Calculated properties

formula & space group & method & result \\
\hline
cubic Ru3HfN4 & Pm-3m & SOGGA & density of states within about 0.2 eV of the Fermi energy 0.888 states/eV per atom; spin polarisation in the vicinity of the Fermi level -5.05 %; C11 588.4 GPa; C12 194.4 GPa; C44 -3.52 GPa; maximum site-projected spin moment 0.666 Bohr magnetons \\
rhombohedral AlCu2Ca & R-3m & MN12-L & density of states within about 0.2 eV of the Fermi energy 0.411 states/eV per atom; average Fermi velocity 7.580 10⁵ m/s \\